Computed values

compound	system	method	remark	result
O-site Cl dopant in a-InGaZnO4 (270 K/ps quench)	site mean	r²SCAN	a learned potential made the glass; not checked against measurements; the sites that gave a value needn't be typical	reaction energy for filling the oxygen vacancy with ½Cl2 (charge state 0 → +1, Fermi level at the CBM, negative if favorable) -2.25 eV; reaction energy for filling the oxygen vacancy with ½Cl2 (charge state +2 → +1, Fermi level at the CBM, negative if favorable) -2.00 eV
F_O in amorphous In-Ga oxide (In:Ga = 1:2)	site mean	HSE	a learned potential made the glass; not checked against measurements	reaction energy for filling the oxygen vacancy with ½F2 (charge state 0 → +1, Fermi level at the CBM, negative if favorable) -4.18 eV; reaction energy for filling the oxygen vacancy with ½F2 (charge state +2 → +1, Fermi level at the CBM, negative if favorable) -4.56 eV
a-InGaZnO (In:Ga:Zn = 1:3:2) with one O atom replaced by N	on a threefold-coordinated O site with Ga neighbors at 1.87, 1.87 and 1.88 Å in the pristine host	HSE06 (relaxed in HSE06)	a learned potential made the glass; not checked against measurements, and a related check on crystals missed; one site in one model	reaction energy for filling the oxygen vacancy with ½N2 (charge state 0 → -1, Fermi level at the CBM, negative if favorable) -1.05 eV
a-InGaZnO (In:Ga:Zn = 1:2:1) with one O atom replaced by F	on a fourfold-coordinated O site with Zn (1.93, 1.94, 2.01 Å) and Ga (2.02 Å) neighbors in the pristine host	HSE06 (relaxed in HSE06)	a learned potential made the glass; not checked against measurements; one site in one model	reaction energy for filling the oxygen vacancy with ½F2 (charge state 0 → +1, Fermi level at the CBM, negative if favorable) -4.59 eV; reaction energy for filling the oxygen vacancy with ½F2 (charge state +2 → +1, Fermi level at the CBM, negative if favorable) -4.44 eV
F on O's site in amorphous In-Ga-Zn oxide (In:Ga:Zn = 1:4:1)	at an O site originally bonded to Ga at 1.83 Å, Ga at 1.92 Å, Ga at 2.15 Å	r²SCAN	a learned potential made the glass; not checked against measurements; one site in one model	reaction energy for filling the oxygen vacancy with ½F2 (charge state 0 → +1, Fermi level at the CBM, negative if favorable) -4.51 eV; reaction energy for filling the oxygen vacancy with ½F2 (charge state +2 → +1, Fermi level at the CBM, negative if favorable) -4.42 eV
F_O in amorphous Ga-Zn oxide (Ga:Zn = 1:1)	at the oxygen site bound to gallium at 1.83 and 1.84 Å and to zinc at 1.98 Å before defect formation	HSE06 (relaxed in HSE06)	a learned potential made the glass; not checked against measurements; one site in one model	reaction energy for filling the oxygen vacancy with ½F2 (charge state 0 → +1, Fermi level at the CBM, negative if favorable) -3.58 eV; reaction energy for filling the oxygen vacancy with ½F2 (charge state +2 → +1, Fermi level at the CBM, negative if favorable) -5.59 eV
a-InGaZnO (In:Ga:Zn = 3:1:1) with one O atom replaced by F	site mean	HISS	a learned potential made the glass; not checked against measurements; the sites that gave a value needn't be typical	reaction energy for filling the oxygen vacancy with ½F2 (charge state 0 → +1, Fermi level at the CBM, negative if favorable) -4.80 eV; reaction energy for filling the oxygen vacancy with ½F2 (charge state +2 → +1, Fermi level at the CBM, negative if favorable) -4.84 eV
a-InGaZnO (In:Ga:Zn = 1:1:2) with one O atom replaced by Cl	O site with d(O–Zn) = 1.97 Å and d(O–In) = 2.12, 2.17, 2.30 Å in the defect-free cell	DD-PBE0	a learned potential made the glass; not checked against measurements; one site in one model; includes a lasting rearrangement of the glass	reaction energy for filling the oxygen vacancy with ½Cl2 (charge state 0 → +1, Fermi level at the CBM, negative if favorable) -1.00 eV; reaction energy for filling the oxygen vacancy with ½Cl2 (charge state +2 → +1, Fermi level at the CBM, negative if favorable) -1.65 eV
nitrogen substituting for oxygen in amorphous In2O3	on a threefold-coordinated O site with In neighbors at 2.07, 2.08 and 2.14 Å in the pristine host	r²SCAN	a learned potential made the glass; not checked against measurements, and a related check on crystals missed; one site in one model	reaction energy for filling the oxygen vacancy with ½N2 (charge state 0 → -1, Fermi level at the CBM, negative if favorable) 1.61 eV; reaction energy for filling the oxygen vacancy with ½N2 (charge state +2 → -1, Fermi level at the CBM, negative if favorable) 2.97 eV
Cl_O in amorphous In-Zn oxide (In:Zn = 2:1)	4-fold O site, pre-defect distances 2.07/2.10 Å to Zn and 2.17/2.32 Å to In	DD-PBE0	a learned potential made the glass; not checked against measurements; one site in one model	reaction energy for filling the oxygen vacancy with ½Cl2 (charge state +2 → +1, Fermi level at the CBM, negative if favorable) -1.95 eV
F on O's site in amorphous In-Ga-Zn oxide (In:Ga:Zn = 4:1:1)	at an O site originally bonded to Ga at 1.82 Å, In at 2.11 Å, In at 2.17 Å	HSE06 (relaxed in HSE06)	a learned potential made the glass; not checked against measurements; one site in one model	reaction energy for filling the oxygen vacancy with ½F2 (charge state 0 → +1, Fermi level at the CBM, negative if favorable) -4.77 eV; reaction energy for filling the oxygen vacancy with ½F2 (charge state +2 → +1, Fermi level at the CBM, negative if favorable) -4.00 eV
a-InGaZnO (In:Ga:Zn = 5:1:6) with one O atom replaced by Cl	O site with Ga–O = 1.84 Å and In–O = 2.06, 2.16 Å before defect formation	HSE06 (relaxed in HSE06)	a learned potential made the glass; not checked against measurements; one site in one model	reaction energy for filling the oxygen vacancy with ½Cl2 (charge state 0 → +1, Fermi level at the CBM, negative if favorable) -0.70 eV; reaction energy for filling the oxygen vacancy with ½Cl2 (charge state +2 → +1, Fermi level at the CBM, negative if favorable) -1.49 eV